* tungsten carbide WC (#187), dissolved Y, chemical-potential range limited by precipitation of the pure elements or by vacancies forming spontaneously, without other compounds as competing phases: PBEsol on r2SCAN geometries (remark: the same calculation in r2SCAN missed its lab check; may not be converged with the cell's size; this route is in doubt) equilibrium activation energy of diffusion by W vacancies, from its most stable site (W-rich) 9.75 eV, equilibrium activation energy of diffusion by W vacancies, from its most stable site (C-rich) 9.26 eV